Computed values

r²SCAN+rVV10//rev-vdW-DF2 run on the reaction NH3* → NH2* + H* on Mo(110) precovered with 1.7 (Cp) per nm², 1.75 nm² cell (remark: not checked against measurements) finished: Δ_rE for separately adsorbed species = -1.02 eV
r²SCAN on HSE06 geometries run on alpha-quartz SiO2, Al_{Si}-Al_{Si} complex, -1 charge state, S = 1/2, symmetry close to C1 finished: net unpaired spin on all aluminum atoms combined = -0.02 electrons, net unpaired spin on all oxygen atoms combined = 1.02 electrons, net unpaired spin on all silicon atoms combined = 0.00 electrons
transition-state theory with Eckart tunneling on ωB97M-V//ωB97X-D3(BJ) run on gas-phase reaction HfCp2Cl2 + Si(NH2)3 → HfCp2Cl + SiCl(NH2)3, second reactant: a molecular model of a K centre, which is a threefold Si with an unpaired electron; surface modeled: silicon nitride (remark: not checked against measurements; a far lower saddle may exist; another path may be far faster; strong spin-orbit coupling is left out) finished: base-10 logarithm of the limiting high-pressure rate constant k_∞ in cm³ molecule⁻¹ s⁻¹ at 100 °C = -18.2, base-10 logarithm of the limiting high-pressure rate constant k_∞ in cm³ molecule⁻¹ s⁻¹ at 200 °C = -17.7, base-10 logarithm of the limiting high-pressure rate constant k_∞ in cm³ molecule⁻¹ s⁻¹ at 300 °C = -17.4, base-10 logarithm of the limiting high-pressure rate constant k_∞ in cm³ molecule⁻¹ s⁻¹ at 400 °C = -17.1
harmonic transition-state theory on RPBE//rev-vdW-DF2 run on reaction AlI2* + NiCl2* → AlClI2* + NiCl* on the Al/Ni-terminated NiAl(110) surface (remark: further bonds break past the saddle) finished: base-10 logarithm of the per-site forward rate constant in s⁻¹ at 200 °C and unit coverages = 7.0, base-10 logarithm of the per-site forward rate constant in s⁻¹ at 300 °C and unit coverages = 8.0, base-10 logarithm of the per-site forward rate constant in s⁻¹ at 400 °C and unit coverages = 8.6
ωB97M-V//PBE0-D3(BJ) run on gas-phase reaction Mo(CO)5(OH2) → Mo(CO)4(OH2) + CO (remark: this method missed its lab check) finished: BDE at 298 K = 131.4 kJ mol⁻¹, reaction Gibbs energy, Δ_rG, at T = 298 K and p = 1 bar = 90 kJ mol⁻¹, reaction Gibbs energy, Δ_rG, at T = 500 K and p = 1 bar = 59 kJ mol⁻¹, reaction Gibbs energy, Δ_rG, at T = 700 K and p = 1 bar = 29 kJ mol⁻¹
rev-vdW-DF2 run on the reaction Mo(CO)3* → Mo(CO)2* + CO* on Si-terminated tetragonal MoSi2(112) (remark: this method missed its lab check) finished: reaction barrier measured from the adsorbed reactant = 0.72 eV
transition-state theory on ωB97M-V//r²SCAN+rVV10 run on amorphous HfO2 with 6.7 OH/nm², tetrakis(tert-butoxo)hafnium adsorbed on a full inhibitor layer of bis(dimethylamino)dimethylsilane (bound by SiMe2(NMe2)2 + H* → SiC4H12N* + C2H7N; 1.7 per nm²), in-plane cell area 1.19 nm², pressure of the gas 10 Pa (remark: not checked against measurements; crowded by its periodic images; one patch of a glass that a learned potential made; with estimated vibrations) finished: log10(θ) at adsorption-desorption equilibrium for the intact molecule, 250 °C, reactions ignored = -4.7
RPBE//rev-vdW-DF2 run on CH3CH2CH2CH3 adsorbed on the N/Ti termination of TiN(100) (remark: the same calculation in rev-vdW-DF2 missed its lab check) finished: energy of adsorption (negative = exothermic) = 0.30 eV, E_form using CH4 gas and H2 gas as references = 2.69 eV